Simulation summary

Task: estimate the PBEsol on HSE06 geometries result for Mn on Ga's site next to Si on Ga's site in wurtzite GaN in P63mc (charge +1, spin 2, about Cs symmetry, nucleus: Ga with 4 N at 1.93 to 2.01 Å, 3.13 Å from the atom with the most spin, mean of 2 alike).
Answer: quadrupole coupling eQVzz/h of ⁶⁹Ga 13.4 MHz and net spin on the atom (in its Voronoi cell) 0.006 electrons